Computed values

HSE06@PBE predicts that the (100) surface of Ga2PAs (space group P-4m2) (17.7 Å film) has a conduction band minimum below the vacuum level of 3.9 eV.